Q: What does PBEsol give for Cr$_2$B (Fddd) (ε$_{biax}$ = +2.4% in the (001) plane)?
A: The density of states within about 0.4 eV of the Fermi energy is 0.840 states/eV per atom, the strain energy per atom is 20.70 meV/atom and the mean in-plane stress σ$_∥$ (positive = tensile) is 14.50 GPa.